compound; space group; case; method; remark; result
amorphous In2O3; -; "In atom (neighbours O at 2.07, 2.12, 2.16, 2.27, 2.27 and 2.30 Å; nearest metal In at 3.09 Å; 2.69 Å from the defect) at interstitial H (charge +1; as a hydroxyl; nearest metals In at 2.4 Å, In at 2.4 Å, In at 2.5 Å, In at 2.7 Å and In at 3.5 Å)"; HSE06 on r²SCAN geometries; "such values missed their lab check, which had only other elements; a learned potential made the glass; the structure isn't a minimum in HSE06; the sign means little, as η is near 1"; "¹¹⁵In quadrupolar coupling constant C_Q 271 MHz; electric-field-gradient (EFG) asymmetry η 0.98"
beta-Si3N4; P63/m; C on N's site next to Si on N's site, charge +1, spin 1/2, on the N site with 3 Si at a mean 1.73 Å and the N site with 3 Si at a mean 1.73 Å, about C1 symmetry, nucleus: Si with 3 N at 1.70 to 1.72 Å and 1 Si at 2.21 Å, 2.21 Å from the atom with the most spin; HSE06; "this charge is never the stable one; the isotropic part lacks core polarization"; "isotropic part of the ²⁹Si hyperfine tensor -29.1 MHz; ²⁹Si dipolar hyperfine coupling T (A∥ = a_iso + 2T) -5.35 MHz"